DFT results

We ran scalar-relativistic LDA on the zinc–palladium neutral-atom pair in isolation (pair energy minus the sum of the isolated-atom energies, lowest state found) (remark: not checked against measurements) and found that its interaction potential at an internuclear distance of 0.3 Å is 8644.0 eV, its interaction potential at an internuclear distance of 0.35 Å is 5794.6 eV, its interaction potential at an internuclear distance of 0.4 Å is 4020.0 eV, its interaction potential at an internuclear distance of 0.45 Å is 2895.7 eV, its interaction potential at an internuclear distance of 0.5 Å is 2094.6 eV and its interaction potential at an internuclear distance of 0.6 Å is 1091.4 eV.

We ran optB88-vdW//rev-vdW-DF2 on orthorhombic diruthenium trisilicide and found that its formation enthalpy at 298 K including harmonic vibrational contributions is -0.506 eV per atom.

When the gas-phase dissociative ionization e⁻ + RuH2Cl2 → RuH2Cl + Cl⁺ + 2 e⁻ is calculated with CCSD(T)//ωB97X-D3(BJ) (remark: not checked against measurements; a species has a lower, rearranged form), the reaction threshold energy from thermochemistry at 0 K is 16.69 eV.

We ran r2SCAN+rVV10//rev-vdW-DF2 on an adlayer of TaCp on Al-terminated Al3Ta(110) (A = 1.86 nm²) (remark: not checked against measurements; lies above a mixture of thinner and denser layers in rev-vdW-DF2; the program warned about an electronic state) and found that its adsorbate formation energy averaged over the layer, 3.2 nm⁻², with chemical potentials set by Ta(s), CH4(g) and H2(g) is 5.53 eV.

We ran GGA-PBEsol on Ca and Si co-doped wurtzite Al0.67Sc0.33N (2.08% and 2.08% of cation sites, respectively) (fully relaxed, single Al30Sc16SiCaN48 SQS) (remark: the same calculation in r2SCAN+rVV10 missed its lab check) and found that its basal-plane high-frequency permittivity ε_∞,11, 3 ∥ c is 5.43 and its ε_∞ parallel to c is 5.73.

We ran r²SCAN on the (C_O–v_O) defect complex in hafnium dioxide (space group Pca21, No. 29) (energetically preferred configuration in each charge state) (remark: not checked against measurements) and found that its relaxation volume at charge -4, Fermi level at the top of the valence band is 11.7 Å³, its defect relaxation volume in charge state -4 at E_F = E_CBM is 4.6 Å³, its rate of change of the formation energy with equibiaxial tensile strain in (001), charge -4, Fermi level at the top of the valence band is -134 meV/% and its strain derivative of the defect formation energy under uniaxial tension along [100], charge state -4, Fermi level at the VBM is 90 meV/%.

We ran HSE06 ΔSCF on r2SCAN geometries on a Zn atom (with a share of the trapped electrons; neighbours O at 1.91, 1.92, 1.97 and 2.17 Å; nearest metal Zn at 2.74 Å; 2.82 Å from the defect) at an O vacancy (charge 0; the missing O was bonded to 4 Zn; nearest metals Zn at 1.5 Å, Zn at 1.8 Å, Zn at 1.9 Å, Zn at 2.8 Å and Zn at 3.3 Å) in a-In–Ga–Zn–O with cation ratio In:Ga:Zn = 1:1:4 (remark: not checked against measurements; a learned potential made the glass) and found that its ΔE_B(Zn 2p) with respect to the pristine-film Zn average is 0.15 eV.

We ran r2SCAN+rVV10//rev-vdW-DF2 on an adlayer of atomic O on Si-terminated NbSi2(10-12) (1.53 nm² cell) (remark: not checked against measurements; the surface itself rearranges; may be far too high, as forms that rebuild the surface were set aside) and found that its average formation energy per adsorbate at a coverage of 18.2 nm⁻², relative to gas-phase O2 is -3.83 eV and its average formation energy per adsorbate at a coverage of 20.9 nm⁻², relative to gas-phase O2 is -3.75 eV.

We ran PBEsol on rescaled r2SCAN geometries on the Zn-C pair (Zn on Cu's site and interstitial C) in Cu (space group Fm-3m) (108-site supercell) (remark: not checked against measurements) and found that its E_b of the most stable configuration found (E_b > 0 for attraction) is 0.009 eV.

When the Mo_Si defect in disilicon dinitride oxide (space group Cmc21, No. 36) is calculated with r2SCAN with HSE06 band edges (remark: such peaks were too low in GaN), the peak emission energy E_em for electron capture at charge +1 (if radiative) is 3.26 eV.

When As in place of one Si atom 5.0 Å below the Si/Ti-terminated TiSi(210) surface (axes b < c < a) is calculated with r2SCAN+rVV10 on rescaled rev-vdW-DF2 geometries (remark: the same calculation in rev-vdW-DF2 missed its lab check on pure metals), the As-on-Si defect formation energy E_f (chemical potentials: gas-phase AsH3 − 3/2 H2 for As, elemental solid for Si) is -0.43 eV.

When a vacant O site near the interface of the Hf0.5Zr0.5O2/SiO2 stack on the (001) face of Si (1.7 Å into the amorphous SiO2 from interface 3, the second interface of SiO2 with Hf0.5Zr0.5O2, at a site bonded to 2 Si) is calculated with HSE (remark: one site in one model; one charge is only metastable; this method missed its lab check), the thermodynamic transition level ε(+1/0) relative to the Si valence band maximum is -0.89 eV, the E_C − E_t (+1/0, Si) is 2.02 eV, the (+1/0) charge transition level above the VBM of amorphous Hf0.5Zr0.5O2 is 2.40 eV, the (+1/0) charge transition level below the CBM of amorphous Hf0.5Zr0.5O2 is 2.91 eV, the (+1/0) charge transition level above the VBM of amorphous SiO2 is 2.94 eV and the (+1/0) charge transition level below the CBM of amorphous SiO2 is 4.53 eV.

We ran a collision-limit estimate on ωB97M(2)//PBE0-D3(BJ) on the gas-phase reaction MoO2(tBu-amd)2 → MoO2(tBu-amd) + tBu-amd (tBu-amd: N,N'-di-tert-butylacetamidinato) (remark: not checked against measurements) and found that its common logarithm of an upper bound on the high-pressure-limit rate constant in s⁻¹ at 200 °C is -7.8, its common logarithm of an upper bound on the high-pressure-limit rate constant in s⁻¹ at 300 °C is -2.4 and its common logarithm of an upper bound on the high-pressure-limit rate constant in s⁻¹ at 400 °C is 1.3.

When a C atom (in C2H3O2; bonded to 3 H and C) of reacted acetic acid (split into C2H3O2 (on La) and H (on O)) on unfunctionalized (0001) face of hexagonal La2O3 (surface coverage 0.83 nm⁻²) is calculated with HSE06 ΔSCF on r2SCAN+rVV10 geometries (remark: not checked against measurements; other products may be lower; a little less sure, as it converged slowly), the C 1s core-level shift (CLS) from the line of C with bonds to 3 H and to C in gas-phase AcOH is -1.37 eV.

When an In atom (with a share of the trapped electrons; neighbours O at 2.13, 2.18, 2.24 and 2.26 Å; nearest metal In at 2.81 Å; 3.74 Å from the defect) at interstitial H (charge -1; as a hydroxyl; nearest metals Zn at 2.3 Å, In at 2.5 Å, In at 2.6 Å, In at 3.0 Å and Ga at 3.5 Å) in amorphous InGaZnO4 of low density (5.53 g/cm³) is calculated with r²SCAN (remark: a learned potential made the glass; metals trap two of the electrons, and in HSE06 such forms are almost never as stable as charge +1; includes a lasting rearrangement of the glass), the increase in s-electron count within the atomic sphere relative to the same atom without the defect is 0.11.

We ran HISS on the N_i defect in monoclinic gallia (total magnetization (μB): 1 for q = 0, 0 for q = -1, metastable minimum for q = 0) (remark: the carrier changes its orbital on the way; such barriers missed their lab check, and real ones can be far lower) and found that its E_b,n (classical, CC diagram, q = 0 before capture) is 0.01 eV and its Marcus activation energy for electron capture by the defect in charge state 0 is 0.03 eV.

When Sr and Ge co-doped wurtzite GaN (16.7% and 16.7% of cation sites, respectively) (no applied stress, one SQS realization with cell contents Ga32Sr8Ge8N48, uniformly poled (one domain)) is calculated with r2SCAN+rVV10 (remark: linear only in small strains), the C33 (clamped-ion) is 372 GPa.

We ran rev-vdW-DF2 on r2SCAN+rVV10 geometries on the reaction Si-O + NH3 → Si-NH2 + H-O of one molecule with one Si-O bond in amorphous SiOCN with 11% H (modelled as Si40O40N18C10H14) (at one 1.62 Å bond picked as typical, with the attacked Si bonded to 3 O and 1 N, and the leaving O to 2 Si at an angle of 120° to the bond) (remark: not checked against measurements; the glass is a bond-switching model) and found that its energy of the pre-reaction complex relative to the gas-phase molecule and the bare glass is -0.61 eV.

We ran HSE on the Li_i defect in ordered Ge0.25Si0.75 (space group P-4m2, No. 115) (ordered alloy) (remark: a lower state may be missing; this method missed its lab check) and found that its q_max (stable charge states) is 1 e and its lowest thermodynamically stable charge state is 0.00 e.

When a Zn atom (bonded to 4 O; 3.68 Å from the defect) at interstitial H (charge -1; as a hydroxyl; nearest metals Zn at 2.5 Å, Zn at 2.6 Å, In at 2.6 Å, In at 2.8 Å and Ga at 2.8 Å) in a-In–Ga–Zn–O with cation ratio In:Ga:Zn = 2:1:1 is calculated with HSE06 on r2SCAN geometries (remark: such values missed their lab check; a learned potential made the glass; metals trap two of the electrons, and in HSE06 such forms are almost never as stable as charge +1; includes a lasting rearrangement of the glass), the nuclear quadrupole coupling constant C_Q of ⁶⁷Zn is -15.3 MHz.

When a Zn atom (bonded to 4 O at 1.91 to 2.20 Å) in amorphous In-Ga-Zn oxide (In:Ga:Zn = 5:1:3) (defect-free, quenched sample 1) is calculated with HSE06 on r2SCAN geometries (remark: such values missed their lab check; a learned potential made the glass), the nuclear quadrupole coupling constant C_Q of ⁶⁷Zn is 33.4 MHz.

We ran GGA-PBEsol on CaHfO3 perovskite (SG Pnma, σ_ij = 0, pseudocubic a ≤ b ≤ c) (remark: the same calculation in r2SCAN+rVV10 missed its lab check) and found that its polar soft-mode frequency ω_SM along a is 84 1/cm, its ω_soft (E ∥ b) is 181 1/cm, its soft-mode frequency ω_s in the c direction is 181 1/cm, its soft-mode dielectric strength normalised to the sum over all polar phonons (E ∥ a) is 0.28, its soft-mode dielectric strength normalised to the sum over all polar phonons (E ∥ b) is 0.27 and its fractional soft-mode contribution to ε_ion along c is 0.27.

We ran LAK + Landauer transport on the Σ25 (710)[001] symmetric tilt grain boundary in rock-salt TiN (remark: the same calculation in r2SCAN missed its lab check on pure metals' clean boundaries) and found that its AR is 1.63 fΩ m², its average reflection probability R is 65.2 % and its area-normalized Landauer conductance is 0.3995 ×10¹⁵ S/m².

When Si in place of Hf at the 180° domain wall on (010) in polar orthorhombic (Pca21) Hf0.5Zr0.5O2 (with the tetragonal pattern reversed and the polar layers in register, which is locally Pbca, cations ordered in planes that alternate along c, charge 0, defect at (0, 0, 0) of the non-polar parent's cell, one defect per 53 Å² of wall) is calculated with LDA on r2SCAN+rVV10 geometries (remark: not checked against measurements), the defect–domain-wall binding energy (positive = attractive) is 0.011 eV and the magnitude of the defect energy difference between the two domains is 0.001 eV.

We ran B3LYP-D4/C-PCM on the first transition state in the aqueous cleavage of the Si-O bond of SiF3-OB(OH)2 (a cluster model of borosilicate glass) by water (3 further explicit waters, in pure water, associative path; at this point: Si-O forms) and found that its Si-O bond distance (bond to the leaving group) is 1.591 Å, its magnitude of the unstable-mode frequency is 79 1/cm, its length of the partially formed Si-O bond is 2.483 Å and its ∠(incoming group···central atom–leaving group) is 82 °.

We ran r²SCAN on the γ-line for a rigid shift of 1/2[1-10] on the (111) plane of elemental silicon (space group Fd-3m, No. 227) (shuffle plane, 3% compression along the slip-plane normal, work done against that constant stress included) (remark: not checked against measurements) and found that its unstable SFE with both in-plane and out-of-plane relaxation is 1676 mJ/m² and its fractional slip displacement at the energy maximum, with lateral as well as normal relaxation is 0.5.

We ran binary-encounter-Bethe (BEB) theory on Hartree-Fock orbitals with an ωB97M-V threshold on gaseous SnClI (name: chloroiodotin) (remark: not checked against measurements) and found that its total ionisation cross section σ_ion for 10 eV electrons is 0.151 Å², its total ionisation cross section σ_ion for 12 eV electrons is 1.26 Å², its total ionisation cross section σ_ion for 15 eV electrons is 3.60 Å², its total ionisation cross section σ_ion for 20 eV electrons is 6.92 Å², its total ionisation cross section σ_ion for 30 eV electrons is 10.5 Å² and its total ionisation cross section σ_ion for 50 eV electrons is 12.6 Å².

We ran r2SCAN+rVV10 on the reaction B-N + NH3 → B-NH2 + H-N of one molecule with one B-N bond in amorphous SiBCN with 8 at.% H (Si28B24N54C8H10 model) (at one 1.58 Å bond picked as typical, with the attacked B bonded to 3 N, and the leaving N to 3 B and 1 Si at angles of 103°, 106° and 136° to the bond, at the transition state) (remark: the glass is a bond-switching model) and found that its imaginary vibrational frequency with the remaining glass atoms frozen is 706 1/cm, its B···N separation of the attacked centre and the leaving atom is 2.74 Å, its d(B–N) between the attacked atom and the N from the molecule is 1.50 Å, its d(N_molecule–H_transferred) is 1.18 Å and its leaving N–transferred H separation is 1.33 Å.

When the gas-phase dissociative electron attachment e⁻ + MoO(OEt) → MoO⁻ + OEt is calculated with r2SCAN-D4//ωB97X-D3(BJ) (remark: not checked against measurements; a ground state's spin is unsure; a structure keeps a stray imaginary mode), the reaction threshold energy from thermochemistry at 0 K is 3.47 eV.

When the reaction HCl(g) → Cl(surface) + 1/2 H2(g) on initially bare cubic TaN(100), after adsorbing 15.6 Cl per nm² (0.77 nm² cell) is calculated with RPBE//r2SCAN+rVV10 (remark: not checked against measurements; a rebuilt layer, which a real surface needn't reach; r2SCAN+rVV10's magnetism here may be an artefact; the slab may be too thin; the starting surface has a lower form), the mean energy change of the reaction on going from zero to this coverage is -0.98 eV.

When oxygen-deficient Al-doped rutile TiO2 (2 Ti-site Al and 1 O vacancy in 8 f.u.) (pseudomorphic (110) film on MoO2, lowest-energy arrangement identified, space group P1, parent rutile axes, a ≤ b) is calculated with DFT-LDA (remark: not checked against measurements; undoped rutile TiO2 comes out much too soft; includes local shifts around the defects), the mean Ti polar displacement along the a axis is 0.002 Å, the average Ti polar off-centering along b is 0.003 Å and the c component of the average Ti polar displacement is 0.023 Å.

We ran ωB97M-V//ωB97X-D3(BJ) on the gas-phase dissociation ZnEt(nBu) → ZnEt + nBu (remark: not checked against measurements) and found that its BDE(0 K) is 2.88 eV.